Formula	Space group	Method	Remark	Effective mass of electrons [m₀]
InAl6P7	Imm2	LDA	doubtful	0.33
K2NaH2F	Cmcm	vdW-DF-cx	-	0.92
CdInAlTe4	I-4	HLE17	-	0.20
CsSnSb	R3m	r²SCAN	-	0.10